First-principles data

Task: estimate the r2SCAN+rVV10 result for B(OEt)3 adsorbed on bare Cu(111) (coverage 0.67 per nm², intact).
Answer: shortest bond from adsorbate H to surface Cu 2.31 angstrom and maximum change in C–H bond length upon adsorption 0.013 angstrom

Q: What does rev-vdW-DF2 give for atomic H adsorbed on Al-terminated θ-CuAl2(001) precovered with 13.7 O per nm² (1.46 nm² cell) (remark: the surface itself rearranges; the layer rearranges into a lower form than its reference; the layer has a lower arrangement that the search missed; may include a further rebuilding of the surface)?
A: The shortest H–Cu bond length between adsorbate and surface is 1.62 angstrom and the shortest H–Al bond length between adsorbate and surface is 1.80 angstrom.